First-principles data

| Crystal | Case | Theory | Remark | Vertical photoionization energy (electron release from charge +2) [eV] |
|---|---|---|---|---|
| c-In2O3 | complex of substitutional Sn on the In site and a vacant O site, In site surrounded by 6 O atoms averaging 2.19 Å away, m_tot(q = +3) = 0 μB, m_tot(q = +2) = 1 μB | HISS | one charge is never the lowest (negative U); the pair isn't bound at some charges; such values missed their lab check | 1.46 |